{"formula": "Ga2GeHf8Si", "sg": "P422", "xc": "TPSS", "mean density of states in a window of roughly ±0.4 eV centred on E_F [states/eV per atom]": 0.786}
{"formula": "Mo-Sn compound MoSn2", "sg": "I4/mcm", "xc": "WC", "mean density of states in a window of roughly ±0.4 eV centred on E_F [states/eV per atom]": 0.504}
{"formula": "Zr3Se2", "sg": "I4/mmm", "xc": "r2SCAN+rVV10", "mean density of states in a window of roughly ±0.4 eV centred on E_F [states/eV per atom]": 0.455}
{"formula": "zirconium platinum silicide (ZrPt6Si4)", "sg": "P-6m2", "xc": "WC", "remark": "doubtful: the average over energy may be far from the value at the Fermi level itself, and can even change the other way", "mean density of states in a window of roughly ±0.4 eV centred on E_F [states/eV per atom]": 0.350}
{"formula": "ordered Ta0.5Nb2.5Ru", "sg": "I4/mmm", "xc": "r2SCAN+SOC", "mean density of states in a window of roughly ±0.4 eV centred on E_F [states/eV per atom]": 0.624, "mixing energy relative to Ta3Ru and Nb3Ru in the P4/mmm structure [meV per atom]": 7.921}
{"formula": "Hg5Se5SnTe", "sg": "P3m1", "xc": "r2SCAN", "mean density of states in a window of roughly ±0.4 eV centred on E_F [states/eV per atom]": 0.310}
{"formula": "yttrium bismuth oxide (Y6BiO12)", "sg": "R-3", "case": "-2.4% strain along [0001], no Poisson relaxation", "xc": "HISS", "mean density of states in a window of roughly ±0.4 eV centred on E_F [states/eV per atom]": 0.419, "E_strain [meV per atom]": 7.229, "σ (uniaxial, tension positive) [GPa]": -7.239}
{"formula": "WSO2", "sg": "Cmmm", "xc": "r2SCAN+SOC", "mean density of states in a window of roughly ±0.4 eV centred on E_F [states/eV per atom]": 0.259}
{"formula": "ordered Ta0.25Nb0.75Cr2", "sg": "P-4m2", "xc": "r2SCAN", "mean density of states in a window of roughly ±0.4 eV centred on E_F [states/eV per atom]": 1.008, "largest normal-mode wavenumber at the simulation cell's Brillouin-zone center [cm^-1]": 410.7, "mixing energy relative to TaCr2 and NbCr2 in the Fd-3m structure [meV per atom]": -0.057}
{"formula": "Ba-Cd-Au-Zn compound BaCdAu2Zn", "sg": "F222", "xc": "r2SCAN", "remark": "doubtful", "mean density of states in a window of roughly ±0.4 eV centred on E_F [states/eV per atom]": 0.460}
{"formula": "Y-Hf-Zr-Bi compound Y4Hf3ZrBi4", "sg": "C2/m", "xc": "r2SCAN+SOC", "mean density of states in a window of roughly ±0.4 eV centred on E_F [states/eV per atom]": 0.903}
{"formula": "Ba-Sr-La-Ca compound Ba2SrLa3Ca6", "sg": "I4mm", "case": "(110) in-plane biaxial strain of -1.5%", "xc": "HSE06", "mean density of states in a window of roughly ±0.4 eV centred on E_F [states/eV per atom]": 1.163, "E_strain [meV per atom]": 1.487, "mean biaxial stress (tension positive) [GPa]": -0.327}